[r²SCAN+rVV10] orthorhombic ordered ZrS0.5Se1.5 (Pmn2_1, #31): mh* (harmonic average over directions) = 0.309 m_e
[rVV10] monoclinic Ge2 Pt1 S2 Te2 (C2/m, #12), two-dimensional crystal, 1 layer: mh* (harmonic average over directions) = 0.572 m_e
[rev-vdW-DF2] NaTaOCl4 (C2/m), sheet, 1 layer (remark: doubtful): mh* (harmonic average over directions) = 1.740 m_e
[rVV10] monoclinic ordered MoSe0.5Te1.5 (Cm, #8), two-dimensional crystal, 2 layers (remark: doubtful): mh* (harmonic average over directions) = 2.544 m_e
[GAM] Sr4O2TeSe (Amm2): mh* (harmonic average over directions) = 0.481 m_e
[mBEEF] tetragonal ordered MgSe0.5Te0.5 (P4/mmm, #123) (remark: doubtful): mh* (harmonic average over directions) = 0.398 m_e
[r²SCAN+rVV10] monoclinic Ge1 Sb1 Se1 (C2/m, #12) (remark: doubtful: the gap is so narrow that the bands may be inverted): mh* (harmonic average over directions) = 0.230 m_e
[HLE16] monoclinic Al1 Ga2 In3 P6 (Cm, #8): mh* (harmonic average over directions) = 0.301 m_e
[r²SCAN+D3(BJ)] monoclinic ordered Sn0.6Ge0.4S0.4Se1.6 (Cm, #8): mh* (harmonic average over directions) = 0.495 m_e
[rev-vdW-DF2] orthorhombic Ge1 Sb1 Te1 (Pnna, #52), two-dimensional crystal, 1 layer: mh* (harmonic average over directions) = 0.610 m_e
[AK13] Mg6NiO8 (Fm-3m) (remark: doubtful): mh* (harmonic average over directions) = 4.910 m_e
[PBEsol] monoclinic Ir4 P1 Sb3 Sc1 Ta2 Y1 (Pm, #6): mh* (harmonic average over directions) = 0.874 m_e, ΔH_mix relative to YScTa2Ir4Sb4 (Pm) and YScTa2Ir4P4 (Pm) = 31.65 meV per atom